Ta₂Nb₂VN₅ (Imm2), under 2 GPa pressure | LDA | N(E) within ~0.2 eV of EF 0.433 states/eV per atom